Simulation summary

- gas-phase dissociative electron attachment e⁻ + ScH(OMe)2 → Sc(OMe)2⁻ + H: r²SCAN-D4//ωB97X-D3(BJ) (remark: not checked against measurements) thermodynamic threshold energy at 0 K 2.47 eV
- gaseous In(MeCp)Me2, name: dimethyl(methylcyclopentadienyl)indium: ωB97M-V//ωB97X-D3(BJ) energy change of the cation on relaxation from the neutral geometry -0.60 eV
- gas-phase dissociation AlF3(py) → AlF2(py) + F, py: pyridine: PBE0-D3(BJ)//ωB97X-D3(BJ) (remark: not checked against measurements) bond cleavage energy at 0 K 6.87 eV
- gas-phase reaction Ru(acac)3 → Ru(acac)2 + acac, acac: acetylacetonate: ωB97M(2)//PBE0-D3(BJ) (remark: not checked against measurements) molar reaction enthalpy at 298 K 340.5 kJ/mol
- aqueous cleavage of the Ge-O bond of Ge(OH)2F-OSiH3 (a cluster model of SiGe's oxide) by H2O2 (keeping its O-O bond), with 3 extra explicit water molecules and 1 M etchant, via an associative route: B3LYP-D4/C-PCM (remark: this method missed its lab check) rise in G at 25 °C evaluated between the same two points as the ωB97M-V barrier 43.9 kJ/mol
- gas-phase reaction Ru(dmpd)2 → Ru(dmpd) + dmpd, dmpd: 2,4-dimethylpentadienyl: a collision-limit estimate on r²SCAN-D4//PBE0-D3(BJ) with Lindemann falloff (remark: not checked against measurements) log10 of the upper limit to the rate constant in s⁻¹ at 300 °C in 100 Pa of N2 -16.9
- pristine α-Al2O3(0001), I atom (bonded to Si) of intact adsorbed SiH2I2, adsorbed at an areal density of 0.73/nm²: HSE06 ΔSCF on r²SCAN+rVV10 geometries (remark: not checked against measurements; at best metastable, as a reacted form is lower) I 3d5/2 binding energy shift relative to I bonded to Si in gas-phase SiH2I2 -1.35 eV
- gaseous GaH2Br, name: bromodihydridogallium: ωB97X-D3(BJ) harmonic vibrational frequency of mode 1 of 6 (ascending order) 315 cm-1, harmonic vibrational frequency of mode 2 of 6 (ascending order) 495 cm-1, harmonic vibrational frequency of mode 3 of 6 (ascending order) 618 cm-1, harmonic vibrational frequency of mode 4 of 6 (ascending order) 746 cm-1, harmonic vibrational frequency of mode 5 of 6 (ascending order) 2053 cm-1, harmonic vibrational frequency of mode 6 of 6 (ascending order) 2055 cm-1
- gaseous GaCl2(NH3), name: amminedichlorogallium: ωB97X-D3(BJ) ZPE correction 1.117 eV, ω_min (harmonic) 22 cm-1, highest harmonic vibrational frequency 3624 cm-1
- InGaZnO4 in the amorphous state, O atom (bonded to 1 In and 2 Ga; 3.82 Å from the defect) at interstitial H (charge +1; as a hydroxyl; nearest metals Ga at 2.4 Å, Ga at 2.7 Å, Zn at 2.7 Å, Ga at 2.8 Å and Ga at 3.2 Å): r2SCAN meta-GGA (remark: such values missed their lab check; a learned potential made the glass; includes a lasting rearrangement of the glass) C_Q(¹⁷O) 5.53 MHz, quadrupole asymmetry parameter η 0.21
- amorphous Ta2O5 with 4.7 OH per nm², reaction MoCl5 → MoCl4* + Cl* at a full inhibitor layer of ethanol (bound by EtOH + OH* → C2H5O* + H2O; 4.7 per nm²), less one molecule per cell,, 1.27 nm² cell: rev-vdW-DF2//r²SCAN+rVV10 (remark: not checked against measurements; from a constrained structure, not a true saddle; one patch of a glass that a learned potential made; the slab has a lower form) transition-state energy relative to the separated reactants 0.21 eV, activation barrier relative to the adsorbed state 1.16 eV
- gas-phase EI fragmentation CH2SiH3 + e⁻ → [SiH3CH]⁺ (rearrangement ion) + H + 2e⁻, parent molecule: silylmethyl radical: r²SCAN-D4//ωB97X-D3(BJ) (remark: not checked against measurements) thermodynamic threshold energy at 0 K 11.11 eV